Relaxed structures from a DFT study of these cases:
- MoF6 adsorbed on a full inhibitor layer of pyridine (bound by pyridine → C5H4N* + ½ H2; 4.6 per nm²) on bare Mo(110)
- the reaction MoF6 → MoF4* + F* + F* at a full inhibitor layer of pyridine (bound by pyridine → C5H4N* + ½ H2; 4.6 per nm²) on bare Mo(110)
- the reaction MoF6 → MoF5* + F* at a full inhibitor layer of pyridine (bound by pyridine → C5H4N* + ½ H2; 4.6 per nm²) on bare Mo(110)
- the reaction [C5H4N]* + MoF6 → F* + [C5H4N]MoF5* at a full inhibitor layer of pyridine (bound by pyridine → C5H4N* + ½ H2; 4.6 per nm²) on bare Mo(110)
- MoF6 adsorbed on a full inhibitor layer of pyridine (bound by pyridine → C5H4N* + ½ H2; 4.6 per nm²), less one molecule per cell, on bare Mo(110)
- the reaction MoF6 → MoF4* + F* + F* at a full inhibitor layer of pyridine (bound by pyridine → C5H4N* + ½ H2; 4.6 per nm²), less one molecule per cell, on bare Mo(110)

They can include metastable forms and reference structures, such as a clean host or a free molecule. Learned potentials proposed many of the starting structures, and made any amorphous part.

A slab (C30F6H24Mo89N6, net moment 1.5 μB), relaxed in r2SCAN+rVV10 with the first 44 atoms held:
155
Lattice="12.9631 0 0 -6.1003 11.8623 0 0 0 27.5" pbc="T T F"
Mo 6.482 0 6
Mo 9.15 0.539 6
Mo 11.819 1.078 6
Mo 1.525 1.618 6
Mo 4.194 2.157 6
Mo 6.863 2.696 6
Mo 9.532 3.235 6
Mo -0.762 3.774 6
Mo 1.906 4.314 6
Mo 4.575 4.853 6
Mo 7.244 5.392 6
Mo -3.05 5.931 6
Mo -0.381 6.47 6
Mo 2.288 7.01 6
Mo 4.957 7.549 6
Mo 7.625 8.088 6
Mo -2.669 8.627 6
Mo 0 9.166 6
Mo 2.669 9.706 6
Mo 5.338 10.245 6
Mo -4.957 10.784 6
Mo -2.288 11.323 6
Mo 0 0 8.223
Mo 2.669 0.539 8.223
Mo 5.338 1.078 8.223
Mo 8.007 1.618 8.223
Mo 10.676 2.157 8.223
Mo 0.381 2.696 8.223
Mo 3.05 3.235 8.223
Mo 5.719 3.774 8.223
Mo 8.388 4.314 8.223
Mo -1.906 4.853 8.223
Mo 0.763 5.392 8.223
Mo 3.431 5.931 8.223
Mo 6.1 6.47 8.223
Mo 8.769 7.01 8.223
Mo -1.525 7.549 8.223
Mo 1.144 8.088 8.223
Mo 3.813 8.627 8.223
Mo 6.482 9.166 8.223
Mo -3.813 9.706 8.223
Mo -1.144 10.245 8.223
Mo 1.525 10.784 8.223
Mo 4.194 11.323 8.223
Mo 9.133 0.527 10.418
Mo 11.789 1.086 10.435
Mo 6.896 2.688 10.432
Mo -0.737 3.75 10.412
Mo 4.576 4.871 10.447
Mo 2.278 7.014 10.417
Mo -2.29 11.322 10.447
Mo 1.541 1.585 10.454
Mo 4.207 2.172 10.476
Mo 9.55 3.251 10.484
Mo 1.913 4.306 10.462
Mo 7.233 5.39 10.503
Mo 9.894 5.935 10.467
Mo -0.389 6.45 10.492
Mo 4.964 7.568 10.502
Mo 7.628 8.1 10.452
Mo -2.632 8.628 10.451
Mo 0.008 9.148 10.457
Mo 2.666 9.705 10.466
Mo 5.333 10.253 10.475
Mo -4.981 10.777 10.465
Mo 0.364 11.835 10.465
Mo 8.03 1.612 12.543
Mo 2.679 0.577 12.582
Mo 5.307 1.104 12.597
Mo 10.683 2.181 12.608
Mo 0.364 2.683 12.578
Mo 3.049 3.248 12.598
Mo 0.779 5.383 12.58
Mo 3.417 5.917 12.601
Mo 6.069 6.537 12.646
Mo 8.804 6.985 12.627
Mo -1.551 7.557 12.635
Mo 1.197 8.111 12.63
Mo 3.782 8.646 12.612
Mo -3.787 9.673 12.556
Mo 4.178 11.371 12.567
Mo 5.716 3.733 12.695
Mo 8.287 4.3 12.732
Mo -1.915 4.845 12.725
Mo -1.157 10.308 12.728
Mo 1.459 10.714 12.684
Mo 6.844 11.842 12.665
Mo 6.591 9.167 12.832
C -1.162 3.252 14.238
N -0.124 4.235 14.237
C 4.337 4.469 14.229
N -4.689 11.362 14.235
N 6.342 2.095 14.278
C 7.473 2.95 14.324
N 4.846 5.798 14.343
F 0.008 7.548 14.321
N 4.609 9.779 14.28
C 5.502 10.873 14.287
N 8.748 5.647 14.397
C -2.829 5.868 14.397
C -4.921 9.957 14.39
F -1.336 10.683 14.744
F 1.721 10.932 14.724
H 2.009 1.294 15.111
C 2.038 0.214 15.232
H 4.984 0.897 15.316
H 3.443 2.847 15.344
H 3.251 8.61 15.35
Mo 0.263 9.471 15.332
C 5.859 1.527 15.434
C 3.777 3.878 15.404
C 0.467 4.6 15.438
H 1.221 5.377 15.367
H 6.946 5.605 15.424
C 3.98 9.404 15.444
H 10.638 1.97 15.521
C 11.429 2.712 15.507
C 7.996 5.827 15.53
H 12.542 0.443 15.595
C 8.135 3.024 15.586
H 9.056 3.584 15.636
C -2.257 6.255 15.639
C 4.784 6.432 15.561
H 5.262 7.403 15.591
C -4.45 9.372 15.574
C 5.754 11.474 15.555
H -1.2 6.442 15.695
H 8.336 8.315 15.712
F 1.542 8.328 16.219
F -1.127 8.609 16.307
C -3.572 11.463 16.364
C -3.773 10.093 16.546
C 6.474 1.664 16.64
C 0.115 4.047 16.627
C 3.706 4.554 16.592
C 4.208 10.004 16.643
C 7.665 2.405 16.712
C -0.916 3.076 16.668
C 4.23 5.865 16.671
C 8.558 6.172 16.723
C 5.137 11.061 16.703
C -3.012 6.384 16.777
F 0.317 10.718 16.757
H 3.042 0.195 17.11
H -3.38 9.591 17.419
H 6.074 1.138 17.494
H 3.283 4.079 17.468
H 0.613 4.382 17.527
H 3.642 9.673 17.503
H 8.214 2.479 17.643
H -1.213 2.63 17.611
H 7.928 6.271 17.598
H 4.212 6.427 17.595
H 5.343 11.564 17.641
H -2.529 6.671 17.703

A slab (C30H24Mo88N6), relaxed in r2SCAN+rVV10 with the first 44 atoms held:
148
Lattice="12.9631 0 0 -6.1003 11.8623 0 0 0 25" pbc="T T F"
Mo 6.482 0 6
Mo 9.15 0.539 6
Mo 11.819 1.078 6
Mo 1.525 1.618 6
Mo 4.194 2.157 6
Mo 6.863 2.696 6
Mo 9.532 3.235 6
Mo -0.762 3.774 6
Mo 1.906 4.314 6
Mo 4.575 4.853 6
Mo 7.244 5.392 6
Mo -3.05 5.931 6
Mo -0.381 6.47 6
Mo 2.288 7.01 6
Mo 4.957 7.549 6
Mo 7.625 8.088 6
Mo -2.669 8.627 6
Mo 0 9.166 6
Mo 2.669 9.706 6
Mo 5.338 10.245 6
Mo -4.957 10.784 6
Mo -2.288 11.323 6
Mo 0 0 8.223
Mo 2.669 0.539 8.223
Mo 5.338 1.078 8.223
Mo 8.007 1.618 8.223
Mo 10.676 2.157 8.223
Mo 0.381 2.696 8.223
Mo 3.05 3.235 8.223
Mo 5.719 3.774 8.223
Mo 8.388 4.314 8.223
Mo -1.906 4.853 8.223
Mo 0.763 5.392 8.223
Mo 3.431 5.931 8.223
Mo 6.1 6.47 8.223
Mo 8.769 7.01 8.223
Mo -1.525 7.549 8.223
Mo 1.144 8.088 8.223
Mo 3.813 8.627 8.223
Mo 6.482 9.166 8.223
Mo -3.813 9.706 8.223
Mo -1.144 10.245 8.223
Mo 1.525 10.784 8.223
Mo 4.194 11.323 8.223
Mo 9.169 0.541 10.435
Mo 6.905 2.692 10.437
Mo -0.737 3.74 10.427
Mo 2.27 7.023 10.428
Mo 7.637 8.071 10.375
Mo -2.663 8.601 10.438
Mo 6.488 0.004 10.454
Mo 11.815 1.08 10.464
Mo 1.543 1.597 10.456
Mo 4.212 2.174 10.484
Mo 9.554 3.246 10.503
Mo 1.913 4.314 10.461
Mo 4.577 4.876 10.456
Mo 7.232 5.373 10.502
Mo 9.898 5.915 10.456
Mo -0.399 6.445 10.485
Mo 4.965 7.553 10.483
Mo -0.016 9.164 10.452
Mo 2.668 9.715 10.475
Mo 5.337 10.254 10.467
Mo -4.962 10.781 10.49
Mo -2.288 11.306 10.459
Mo 1.459 10.772 12.546
Mo 2.708 0.606 12.621
Mo 5.333 1.091 12.619
Mo 8.032 1.628 12.589
Mo 10.695 2.15 12.645
Mo 0.383 2.718 12.576
Mo 3.045 3.259 12.612
Mo 0.762 5.437 12.633
Mo 3.402 5.915 12.614
Mo 8.761 7.021 12.581
Mo -1.542 7.6 12.63
Mo 1.116 8.075 12.582
Mo 3.689 8.684 12.648
Mo -3.863 9.672 12.617
Mo -1.122 10.265 12.589
Mo 4.265 11.344 12.634
Mo 5.728 3.74 12.724
Mo -1.903 4.858 12.696
Mo 6.054 6.561 12.656
Mo 6.48 9.143 12.651
Mo -6.064 11.836 12.698
Mo 8.295 4.328 12.789
C -1.211 3.263 14.242
C -2.707 6.102 14.246
N 6.379 2.097 14.284
N -0.157 4.228 14.261
C 4.419 4.548 14.256
N 1.479 0.089 14.393
C 7.441 3.04 14.384
N 8.883 5.774 14.385
N 4.805 5.923 14.352
N 4.162 9.963 14.357
C 5.575 10.003 14.399
C -3.708 10.885 14.372
H 5.064 0.781 15.245
C -2.095 6.841 15.31
H -1.022 7.015 15.27
H 2.328 10.252 15.303
C 5.915 1.439 15.409
H 0.707 1.739 15.403
H 3.577 2.896 15.385
C 3.837 3.951 15.421
H 1.18 5.343 15.417
C 1.401 0.914 15.489
H 10.546 1.979 15.492
C 11.319 2.744 15.504
C 0.372 4.62 15.481
H 7.131 5.958 15.491
C 8.174 6.252 15.461
C 4.554 6.621 15.514
H 4.883 7.655 15.508
H -2.234 9.837 15.542
C 3.403 10.287 15.458
C -2.936 10.665 15.551
C 8.015 3.172 15.689
C 6.157 10.25 15.684
H 8.854 3.842 15.801
H 7.232 10.179 15.78
C -2.824 7.261 16.4
C 8.76 6.975 16.466
C 2.101 0.667 16.636
C 6.482 1.587 16.635
C 3.642 4.665 16.573
C 4.003 6.036 16.616
C -1.114 3.167 16.688
C -0.078 4.138 16.668
C 3.971 10.575 16.662
C -3.102 11.436 16.675
C 7.574 2.469 16.777
C 5.385 10.517 16.782
H -2.341 7.802 17.205
H 8.153 7.307 17.298
H 3.218 4.182 17.447
H 6.085 1.026 17.472
H 1.965 1.321 17.489
H 3.857 6.63 17.509
H 3.34 10.818 17.507
H 11.503 2.752 17.626
H 0.378 4.493 17.583
H -2.538 11.225 17.578
H 8.061 2.593 17.737
H 5.854 10.678 17.747

A slab (C30F6H24Mo89N6), relaxed in r2SCAN+rVV10 with the first 44 atoms held:
155
Lattice="12.9631 0 0 -6.1003 11.8623 0 0 0 27.5" pbc="T T F"
Mo 6.482 0 6
Mo 9.15 0.539 6
Mo 11.819 1.078 6
Mo 1.525 1.618 6
Mo 4.194 2.157 6
Mo 6.863 2.696 6
Mo 9.532 3.235 6
Mo -0.762 3.774 6
Mo 1.906 4.314 6
Mo 4.575 4.853 6
Mo 7.244 5.392 6
Mo -3.05 5.931 6
Mo -0.381 6.47 6
Mo 2.288 7.01 6
Mo 4.957 7.549 6
Mo 7.625 8.088 6
Mo -2.669 8.627 6
Mo 0 9.166 6
Mo 2.669 9.706 6
Mo 5.338 10.245 6
Mo -4.957 10.784 6
Mo -2.288 11.323 6
Mo 0 0 8.223
Mo 2.669 0.539 8.223
Mo 5.338 1.078 8.223
Mo 8.007 1.618 8.223
Mo 10.676 2.157 8.223
Mo 0.381 2.696 8.223
Mo 3.05 3.235 8.223
Mo 5.719 3.774 8.223
Mo 8.388 4.314 8.223
Mo -1.906 4.853 8.223
Mo 0.763 5.392 8.223
Mo 3.431 5.931 8.223
Mo 6.1 6.47 8.223
Mo 8.769 7.01 8.223
Mo -1.525 7.549 8.223
Mo 1.144 8.088 8.223
Mo 3.813 8.627 8.223
Mo 6.482 9.166 8.223
Mo -3.813 9.706 8.223
Mo -1.144 10.245 8.223
Mo 1.525 10.784 8.223
Mo 4.194 11.323 8.223
Mo 9.146 0.523 10.448
Mo 11.797 1.084 10.417
Mo 1.539 1.605 10.409
Mo 6.898 2.7 10.45
Mo -0.741 3.753 10.417
Mo 1.915 4.312 10.45
Mo 4.575 4.869 10.441
Mo 2.281 7.034 10.424
Mo 7.636 8.089 10.408
Mo -4.966 10.765 10.441
Mo 4.21 2.164 10.499
Mo 9.553 3.245 10.483
Mo 7.232 5.385 10.499
Mo 9.895 5.92 10.459
Mo -0.378 6.46 10.49
Mo 4.973 7.561 10.475
Mo -2.646 8.609 10.465
Mo -0.001 9.174 10.488
Mo 2.662 9.707 10.462
Mo 5.325 10.242 10.471
Mo -2.29 11.326 10.468
Mo 0.356 11.855 10.492
Mo 0.398 2.679 12.547
Mo 0.058 0.017 12.567
Mo 2.628 0.579 12.622
Mo 5.369 1.114 12.627
Mo 8.039 1.649 12.572
Mo 10.717 2.166 12.621
Mo 3.059 3.233 12.593
Mo 0.762 5.399 12.588
Mo 3.403 5.913 12.568
Mo 6.085 6.504 12.617
Mo 8.742 6.974 12.643
Mo -1.641 7.555 12.643
Mo 1.157 8.082 12.635
Mo 3.788 8.608 12.65
Mo -3.909 9.634 12.553
Mo 4.288 11.354 12.608
Mo 5.714 3.735 12.737
Mo 8.342 4.29 12.748
Mo -1.875 4.856 12.692
Mo 1.576 10.774 12.737
Mo 6.441 9.169 12.765
Mo -1.092 10.191 12.757
F 4.146 0.001 14.002
C -1.119 3.177 14.228
N -0.141 4.217 14.239
C 4.104 4.436 14.224
N 4.915 5.612 14.298
C -2.671 6.047 14.32
N -4.903 11.46 14.343
N 6.312 2.274 14.375
C 7.563 2.947 14.373
N 8.932 5.654 14.408
C 4.972 9.71 14.417
C -5.121 10.066 14.358
F -1.553 8.944 14.554
F 0.887 7.707 14.697
N 3.996 8.784 14.744
Mo 0.404 9.69 14.819
F 1.978 10.971 14.861
H 5.835 11.57 15.135
C 5.109 10.793 15.325
H 1.674 1.334 15.373
H 2.965 3.037 15.405
C 0.422 4.598 15.446
H 1.119 5.428 15.387
C 1.639 0.253 15.456
H 4.797 1.394 15.494
H 10.829 1.741 15.475
C 11.554 2.55 15.482
C 3.58 3.932 15.453
C 5.112 6.204 15.528
C -2.056 6.515 15.522
H -1.01 6.79 15.498
H 5.707 7.108 15.503
C 5.773 1.848 15.559
C 8.263 2.971 15.607
H 9.244 3.422 15.617
H 7.243 5.422 15.59
C 8.262 5.777 15.6
H 7.988 8.322 15.59
C -4.809 9.39 15.554
F -0.484 11.103 15.692
C 3.383 8.756 15.922
H 2.651 7.977 16.077
C -0.805 2.924 16.648
C 0.129 3.99 16.624
C -4.274 10.048 16.647
C 4.457 10.778 16.557
C -4.109 11.439 16.599
C 6.448 1.91 16.744
C 3.822 4.529 16.657
C 4.614 5.699 16.691
C 8.853 6.242 16.735
C -2.747 6.621 16.697
F 0.625 9.1 16.731
C 7.74 2.451 16.766
C 3.631 9.719 16.894
H 4.625 11.589 17.258
H 2.375 0.128 17.447
H 0.611 4.339 17.528
H -3.988 9.491 17.532
H 5.986 1.494 17.629
H -1.035 2.416 17.577
H 3.407 4.117 17.569
H 4.816 6.219 17.618
H 8.273 6.294 17.649
H -2.243 6.981 17.586
H 8.321 2.467 17.681
H 3.101 9.667 17.834

A slab (C30F6H24Mo89N6), relaxed in r2SCAN+rVV10 with the first 44 atoms held:
155
Lattice="12.9631 0 0 -6.1003 11.8623 0 0 0 27.5" pbc="T T F"
Mo 6.482 0 6
Mo 9.15 0.539 6
Mo 11.819 1.078 6
Mo 1.525 1.618 6
Mo 4.194 2.157 6
Mo 6.863 2.696 6
Mo 9.532 3.235 6
Mo -0.762 3.774 6
Mo 1.906 4.314 6
Mo 4.575 4.853 6
Mo 7.244 5.392 6
Mo -3.05 5.931 6
Mo -0.381 6.47 6
Mo 2.288 7.01 6
Mo 4.957 7.549 6
Mo 7.625 8.088 6
Mo -2.669 8.627 6
Mo 0 9.166 6
Mo 2.669 9.706 6
Mo 5.338 10.245 6
Mo -4.957 10.784 6
Mo -2.288 11.323 6
Mo 0 0 8.223
Mo 2.669 0.539 8.223
Mo 5.338 1.078 8.223
Mo 8.007 1.618 8.223
Mo 10.676 2.157 8.223
Mo 0.381 2.696 8.223
Mo 3.05 3.235 8.223
Mo 5.719 3.774 8.223
Mo 8.388 4.314 8.223
Mo -1.906 4.853 8.223
Mo 0.763 5.392 8.223
Mo 3.431 5.931 8.223
Mo 6.1 6.47 8.223
Mo 8.769 7.01 8.223
Mo -1.525 7.549 8.223
Mo 1.144 8.088 8.223
Mo 3.813 8.627 8.223
Mo 6.482 9.166 8.223
Mo -3.813 9.706 8.223
Mo -1.144 10.245 8.223
Mo 1.525 10.784 8.223
Mo 4.194 11.323 8.223
Mo 9.133 0.535 10.416
Mo 6.869 2.675 10.435
Mo -0.741 3.767 10.448
Mo 4.562 4.858 10.436
Mo -3.042 5.953 10.445
Mo 2.279 7.014 10.424
Mo 7.611 8.095 10.397
Mo -2.666 8.605 10.435
Mo 6.49 0.006 10.459
Mo 11.801 1.08 10.457
Mo 1.523 1.586 10.463
Mo 4.207 2.142 10.492
Mo 9.553 3.255 10.466
Mo 1.912 4.301 10.459
Mo 7.236 5.383 10.455
Mo -0.382 6.465 10.505
Mo 4.954 7.548 10.458
Mo -0.001 9.187 10.499
Mo 2.658 9.697 10.478
Mo 5.33 10.256 10.456
Mo -4.962 10.792 10.493
Mo -2.287 11.32 10.486
Mo 8.031 1.641 12.539
Mo 10.704 2.204 12.628
Mo 0.357 2.705 12.576
Mo 3.05 3.281 12.581
Mo 8.376 4.31 12.591
Mo 0.759 5.372 12.612
Mo 3.417 5.927 12.59
Mo 6.096 6.471 12.589
Mo 8.664 7.024 12.573
Mo 3.804 8.604 12.641
Mo 6.427 9.175 12.629
Mo -3.901 9.729 12.6
Mo -1.06 10.233 12.595
Mo 4.21 11.408 12.601
Mo 2.674 0.573 12.699
Mo 5.378 1.104 12.705
Mo 5.738 3.78 12.655
Mo -2.001 4.958 12.742
Mo -1.564 7.549 12.662
Mo 1.235 8.026 12.663
Mo 6.86 11.834 12.715
Mo 1.543 10.765 12.785
C 7.433 3.175 14.223
C 4.09 4.338 14.221
N 5.103 5.347 14.248
F 4.008 0.983 14.314
C -1.241 3.374 14.262
N -0.02 4.136 14.271
N 4.972 9.384 14.339
C 5.408 10.734 14.321
N 1.409 0.079 14.439
N 6.569 2.065 14.353
F -1.155 8.923 14.385
C -2.441 6.378 14.538
C -3.959 10.76 14.471
N 9.288 7.003 14.585
F 0.916 7.482 14.771
F 1.882 11.29 14.826
Mo 0.859 9.492 14.892
H 8.702 4.551 15.309
H 0.812 1.83 15.368
C 8.045 3.689 15.402
H 1.53 4.952 15.402
H 6.461 6.426 15.399
H 4.444 7.718 15.449
C 1.368 0.916 15.515
H 10.339 2.32 15.537
H 3.023 2.934 15.463
C 11.271 2.878 15.524
C 3.733 3.753 15.474
C 0.646 4.329 15.469
C 5.659 5.702 15.461
C 4.883 8.702 15.519
H 11.988 0.511 15.619
H 5.715 0.67 15.643
C 6.376 1.519 15.599
H 7.808 7.983 15.64
C 5.675 11.317 15.586
C 8.74 7.434 15.735
H -2.705 9.557 15.75
C -3.315 10.443 15.698
H -0.725 5.969 15.756
C -1.744 6.309 15.756
F 2.372 9.135 15.961
F -0.332 10.525 15.981
C 7.856 3.104 16.625
C 5.263 5.173 16.647
C 1.973 0.611 16.698
C 6.998 1.994 16.718
C -1.001 3.079 16.689
C 0.206 3.824 16.654
C 4.278 4.157 16.658
C 5.251 9.245 16.717
C 5.642 10.595 16.752
C -3.407 11.265 16.791
C -3.6 7.245 16.95
C -2.32 6.688 16.955
H 1.896 1.299 17.531
H 8.362 3.496 17.5
H -1.374 2.678 17.624
H 3.986 3.682 17.588
H 0.777 4.026 17.552
H 5.747 5.504 17.557
H 5.148 8.655 17.618
H 6.82 1.49 17.659
H -2.887 11.005 17.707
H 5.87 11.08 17.695
H -1.763 6.588 17.88
H 8.884 7.592 17.857

A slab (C30H24Mo88N6), relaxed in r2SCAN+rVV10 with the first 44 atoms held:
148
Lattice="12.9631 0 0 -6.1003 11.8623 0 0 0 25" pbc="T T F"
Mo 6.482 0 6
Mo 9.15 0.539 6
Mo 11.819 1.078 6
Mo 1.525 1.618 6
Mo 4.194 2.157 6
Mo 6.863 2.696 6
Mo 9.532 3.235 6
Mo -0.762 3.774 6
Mo 1.906 4.314 6
Mo 4.575 4.853 6
Mo 7.244 5.392 6
Mo -3.05 5.931 6
Mo -0.381 6.47 6
Mo 2.288 7.01 6
Mo 4.957 7.549 6
Mo 7.625 8.088 6
Mo -2.669 8.627 6
Mo 0 9.166 6
Mo 2.669 9.706 6
Mo 5.338 10.245 6
Mo -4.957 10.784 6
Mo -2.288 11.323 6
Mo 0 0 8.223
Mo 2.669 0.539 8.223
Mo 5.338 1.078 8.223
Mo 8.007 1.618 8.223
Mo 10.676 2.157 8.223
Mo 0.381 2.696 8.223
Mo 3.05 3.235 8.223
Mo 5.719 3.774 8.223
Mo 8.388 4.314 8.223
Mo -1.906 4.853 8.223
Mo 0.763 5.392 8.223
Mo 3.431 5.931 8.223
Mo 6.1 6.47 8.223
Mo 8.769 7.01 8.223
Mo -1.525 7.549 8.223
Mo 1.144 8.088 8.223
Mo 3.813 8.627 8.223
Mo 6.482 9.166 8.223
Mo -3.813 9.706 8.223
Mo -1.144 10.245 8.223
Mo 1.525 10.784 8.223
Mo 4.194 11.323 8.223
Mo 9.163 0.54 10.426
Mo 6.88 2.683 10.442
Mo 4.553 4.865 10.436
Mo 2.259 7.024 10.425
Mo 7.609 8.089 10.408
Mo -2.678 8.609 10.447
Mo 6.491 0.002 10.463
Mo 11.811 1.075 10.479
Mo 1.536 1.596 10.457
Mo 4.21 2.165 10.465
Mo 9.557 3.248 10.49
Mo -0.741 3.755 10.46
Mo 1.909 4.315 10.469
Mo 7.239 5.383 10.46
Mo -3.051 5.946 10.461
Mo -0.402 6.456 10.5
Mo 4.948 7.553 10.465
Mo -0.012 9.172 10.45
Mo 2.668 9.716 10.465
Mo 5.344 10.26 10.466
Mo -4.962 10.791 10.494
Mo -2.285 11.313 10.462
Mo 2.732 0.625 12.612
Mo 5.363 1.057 12.65
Mo 8.051 1.598 12.592
Mo 10.705 2.19 12.642
Mo 0.373 2.698 12.595
Mo 3.103 3.252 12.633
Mo 5.733 3.78 12.643
Mo 8.365 4.272 12.627
Mo 0.798 5.413 12.629
Mo 3.401 5.935 12.628
Mo 6.119 6.49 12.598
Mo 8.684 6.966 12.61
Mo -1.479 7.592 12.625
Mo 1.156 8.08 12.59
Mo 3.774 8.636 12.59
Mo 6.458 9.161 12.646
Mo -3.845 9.668 12.595
Mo -1.118 10.286 12.61
Mo 1.494 10.74 12.573
Mo 4.209 11.376 12.625
Mo -1.993 4.937 12.759
Mo -6.054 11.776 12.778
C 7.284 3.126 14.236
N 4.975 5.543 14.25
N 6.548 1.91 14.312
C -1.214 3.385 14.258
N 0.019 4.128 14.268
C 4.18 4.353 14.252
N 4.802 9.638 14.253
C 5.626 10.797 14.348
N 1.638 0.034 14.418
C -3.545 10.835 14.351
C -2.23 6.4 14.47
N -3.491 6.976 14.585
H 3.614 8.213 15.212
H 1.015 1.748 15.424
H 8.354 4.595 15.412
H 1.608 4.86 15.4
C 5.384 6.09 15.449
H -0.303 6.381 15.433
H 5.961 7.004 15.354
C 4.22 9.099 15.386
H -1.978 9.81 15.428
H 5.783 0.395 15.512
C 1.677 0.894 15.487
C 6.371 1.307 15.536
H 10.339 2.35 15.522
H 3.357 2.84 15.547
C 11.28 2.893 15.518
C 7.805 3.657 15.456
C 3.912 3.772 15.531
C 0.687 4.293 15.471
C -1.338 6.668 15.533
C -2.679 10.64 15.47
C 9.044 7.536 15.728
H 8.047 7.964 15.7
C 5.735 11.359 15.656
H 12.391 0.414 15.765
C 2.454 0.665 16.591
C 4.38 9.633 16.626
C -2.762 11.427 16.593
C 6.881 1.82 16.691
C 7.63 3.019 16.653
C -1.004 3.095 16.687
C 0.218 3.817 16.656
C 4.347 4.33 16.699
C 5.099 5.53 16.654
C -1.769 7.252 16.718
C -3.101 7.642 16.838
C 5.151 10.807 16.764
H 2.393 1.346 17.431
H -1.071 7.408 17.533
H 3.898 9.159 17.472
H -2.133 11.229 17.454
H 6.699 1.302 17.624
H -1.394 2.713 17.624
H 8.048 3.438 17.562
H 4.137 3.848 17.648
H 0.791 4.001 17.557
H 5.46 6.007 17.557
H -3.485 8.095 17.743
H 5.267 11.28 17.732
